Calculated properties

hexagonal Li3P | r2SCAN meta-GGA | lowest optical phonon frequency at Γ (imaginary shown as negative) 132.1 cm⁻¹
Mg2TiSiO6 in R3, no. 146 | SevenNet-0+D3(BJ) (machine-learned potential) | lowest optical phonon frequency at Γ (imaginary shown as negative) 207.9 cm⁻¹
Ge2Si3O10 in C2 | rigid-ion Morse (force field) | lowest optical phonon frequency at Γ (imaginary shown as negative) 39.99 cm⁻¹
Sn3Sb4 in P63/m, no. 176 | PET-OMat-S (machine-learned potential) | lowest optical phonon frequency at Γ (imaginary shown as negative) 23.02 cm⁻¹
Ca2FeTaO6 in P4/mmm, no. 123 | SevenNet-0 (machine-learned potential) | lowest optical phonon frequency at Γ (imaginary shown as negative) -81.31 cm⁻¹
LiZnPS4 in I-4, no. 82, at 0.5 GPa | r2SCAN meta-GGA | lowest optical phonon frequency at Γ (imaginary shown as negative) 87.08 cm⁻¹ | one-third of the trace of the high-frequency dielectric tensor 4.572 | long-wavelength index of refraction (isotropic average) 2.138 | birefringence (ne − no) 0.014
Fe3Ni3C2 in C2, no. 5 | PET-OMat-S (machine-learned potential) | lowest optical phonon frequency at Γ (imaginary shown as negative) 134.3 cm⁻¹
Pb2ZrTiO6 in P4mm, no. 99, -2.4% biaxial strain in the (001) plane | PET-OMat-S (machine-learned potential) | lowest optical phonon frequency at Γ (imaginary shown as negative) 32.05 cm⁻¹
Mg6GaSb in P-6m2 | PET-OMAD-S (machine-learned potential) | lowest optical phonon frequency at Γ (imaginary shown as negative) 87.13 cm⁻¹
CsCl-type RuSi in Pm-3m, -1% uniaxial strain along [110] | DFT (PBE) | lowest optical phonon frequency at Γ (imaginary shown as negative) 201.7 cm⁻¹
KNaH2 in P4/mmm, no. 123 | PET-OMat-S (machine-learned potential) | lowest optical phonon frequency at Γ (imaginary shown as negative) -96.42 cm⁻¹
Pb2SSe in R-3m, no. 166 | DFT-LDA | lowest optical phonon frequency at Γ (imaginary shown as negative) 56.17 cm⁻¹
SbB7N8 in Amm2, no. 38 | GFN1-xTB (tight binding) | lowest optical phonon frequency at Γ (imaginary shown as negative) -596.5 cm⁻¹
TlAlPAs in P3m1, no. 156 | DFT (PBE) | lowest optical phonon frequency at Γ (imaginary shown as negative) 51.77 cm⁻¹
SnSiO4 in Cmmm, no. 65, +4.5% shear strain between [001] and [010] | r2SCAN meta-GGA | lowest optical phonon frequency at Γ (imaginary shown as negative) 149.6 cm⁻¹ | one-third of the trace of the high-frequency dielectric tensor 3.747 | long-wavelength index of refraction (isotropic average) 1.936
GeC3O8 in C2, no. 5 | SevenNet-l3i5+D3(BJ) (machine-learned potential) | lowest optical phonon frequency at Γ (imaginary shown as negative) 114.5 cm⁻¹
rock-salt InAs in Fm-3m, no. 225, +1.6% biaxial strain in the (111) plane | GFN1-xTB (tight binding) | lowest optical phonon frequency at Γ (imaginary shown as negative) 201.3 cm⁻¹
Cs3K2Cl5 in P4/mmm, no. 123 | PET-MAD-S 1.6 (machine-learned potential) | lowest optical phonon frequency at Γ (imaginary shown as negative) 13.28 cm⁻¹
hexagonal close-packed Pd | rev-vdW-DF2 | lowest optical phonon frequency at Γ (imaginary shown as negative) 74.49 cm⁻¹
MgGeO3 in R-3, no. 148, on the lattice of MgSiO3 | DFT (PBE) | lowest optical phonon frequency at Γ (imaginary shown as negative) 211.7 cm⁻¹ | one-third of the trace of the high-frequency dielectric tensor 3.443 | long-wavelength index of refraction (isotropic average) 1.856 | birefringence (ne − no) -0.060 [lab value: unstrained MgGeO3 (phase not stated): refractive index = 1.759 (at 589 nm, greatest principal value)]
Bi2TeSe in P3m1, no. 156 | GFN1-xTB (tight binding) | lowest optical phonon frequency at Γ (imaginary shown as negative) 12.61 cm⁻¹
SnSi11 in P-4m2, +1% biaxial strain in the (001) plane | DFT (PBEsol) | lowest optical phonon frequency at Γ (imaginary shown as negative) 63.29 cm⁻¹
H2FeO2, sheet, -1% biaxial strain in its plane | MACE-MPA-0 (machine-learned potential) | lowest optical phonon frequency at Γ (imaginary shown as negative) 188.1 cm⁻¹
Ta2O5 in Cmmm, no. 65, -1% biaxial strain in the (001) plane | DFT (PBEsol) | lowest optical phonon frequency at Γ (imaginary shown as negative) -37.96 cm⁻¹ | one-third of the trace of the high-frequency dielectric tensor 5.511 | long-wavelength index of refraction (isotropic average) 2.348 [lab value: unstrained Ta2O5 (phase not stated): electronic permittivity = 4.84 (refractive index squared), refractive index = 2.28 (at 400 nm)]
PbPtS4 in P-3m1, no. 164 | PBE+D3(BJ) | lowest optical phonon frequency at Γ (imaginary shown as negative) 31.41 cm⁻¹
rutile (TiO2) | DFT-LDA | lowest optical phonon frequency at Γ (imaginary shown as negative) 110.5 cm⁻¹ | one-third of the trace of the high-frequency dielectric tensor 8.029 | long-wavelength index of refraction (isotropic average) 2.833 | birefringence (ne − no) 0.239 [lab value: electronic permittivity = 7.37 (rutile, weighted mean over directions), refractive index = 2.62 (rutile, smaller of the two principal indices), size of the birefringence = 0.287 (rutile, visible)]
hexagonal close-packed Cd | DFT (PBE) | lowest optical phonon frequency at Γ (imaginary shown as negative) 31.00 cm⁻¹
YInN2 in R-3m, no. 166 | DFT (PBEsol) | lowest optical phonon frequency at Γ (imaginary shown as negative) 108.9 cm⁻¹ | one-third of the trace of the high-frequency dielectric tensor 8.825
Ti3B2Si in P63/mmc, no. 194 | PET-OMAD-S (machine-learned potential) | lowest optical phonon frequency at Γ (imaginary shown as negative) 91.42 cm⁻¹
InN, +3% biaxial strain in the (0001) plane | MACE-MPA-0 (machine-learned potential) | lowest optical phonon frequency at Γ (imaginary shown as negative) 94.07 cm⁻¹
Al2AsSb in P-4m2, no. 115, +1% biaxial strain in the (001) plane | SevenNet-l3i5 (machine-learned potential) | lowest optical phonon frequency at Γ (imaginary shown as negative) 81.97 cm⁻¹
MoAsBr in R3m, no. 160, at 1 GPa | PBE+D3(BJ) | lowest optical phonon frequency at Γ (imaginary shown as negative) 146.2 cm⁻¹